1. anatase (TiO$_2$), yttrium–yttrium defect pair (Y$_{\mathrm{Ti}}$–Y$_{\mathrm{Ti}}$), charge -1, spin 1/2, about C1 symmetry, nucleus: Ti with 6 O at 1.84 to 2.05 Å, 2.05 Å from the atom with the most spin: PBEsol on HSE06 geometries isotropic ⁴⁷Ti hyperfine coupling a 2.98 MHz, axial ⁴⁷Ti hyperfine coupling b (A∥ = a + 2b) -0.12 MHz, quadrupole coupling eQVzz/h of ⁴⁷Ti 23.8 MHz, net spin on the atom (in its Voronoi cell) -0.026 electrons